[DFT-r2SCAN] tetragonal hafnium copper silicide Hf2CuSi2 in P4/mbm: magnetization M = 0.0 Bohr magnetons per atom
[rev-vdW-DF2] hexagonal niobium aluminum carbide Nb3AlC2 in P63/mmc: formation enthalpy = -0.6 eV/atom
[DFT-r2SCAN] orthorhombic calcium palladium germanide Ca3Pd4Ge4 in Immm: mass density = 6.20 g/cc, energy above the convex hull of competing phases = 26 meV per atom, E_coh = 4.25 eV/atom, electronic DOS g(EF) = 0.41 per eV per atom
[Boltzmann equation in r2SCAN+U, with Pb's mass set to 55] trigonal lead manganese oxide PbMn2O6 in P-31m, temperature: 300, mass of: Pb, mass: 55.0: average phonon linewidth-to-frequency ratio at room temperature from the r2SCAN+U Boltzmann transport equation with the mass of one element modified = 0.80 %, off-diagonal fraction of the phonon thermal conductivity at room temperature in an r2SCAN+U BTE calculation with the mass of one atomic species changed = 1.00 %, τ_4ph⁻¹/τ_tot⁻¹ of heat-carrying modes (300 K, BTE, r²SCAN+U, modified mass for one element) = 3.0 %, phonon MFP at 50% κL accumulation at room temperature from the r2SCAN+U BTE with the atomic mass of one element modified = 64.3 nm
[DFT-r2SCAN] La2Rh3Ga5 in Ibam: formation enthalpy = -0.9 eV/atom
[Boltzmann equation in PET-MAD, on a structure that the potential relaxed and DFT didn't] cubic zinc telluride ZnTe in F-43m, temperature: 300: average lattice thermal conductivity at room temperature from the Boltzmann transport equation with a machine-learned potential = 28.24 W m-1 K-1, MLIP-BTE lattice thermal conductivity κL in the best-conducting direction at room temperature = 28.24 W m-1 K-1, lattice thermal conductivity along the least conductive direction at room temperature (BTE, machine-learned potential) = 28.24 W m-1 K-1, ratio of maximum to minimum directional lattice thermal conductivity at room temperature from the Boltzmann transport equation with a machine learning interatomic potential = 1.00, isotopically pure mean κL at room temperature (MLIP, BTE) = 29.60 W m-1 K-1, mean relative phonon linewidth at room temperature (BTE, machine-learning potential) = 0.95 % [observed: thermal conductivity = 0.18 W/(cm K), or 18 W/(m K) (300 K, lattice part)]
[DFT-r2SCAN] trigonal Ru2Al3 intermetallic in P-3m1: mass density = 6.12 g/cc, energy above the convex hull of competing phases = 271 meV per atom, electronic DOS g(EF) = 0.27 per eV per atom
[DFT-r2SCAN] hexagonal strontium nickel germanide SrNi6Ge4 in P-6m2: modulus of rigidity = 56 GPa, modulus of elasticity = 149 GPa